Calculated properties

Si₄GeC (Pm); DFT-PBEsol (remark: doubtful: the cell and its end members may not have kept one structure); mixing energy relative to Si₂C and Si₂Ge in the Pm structure 10.71 meV/atom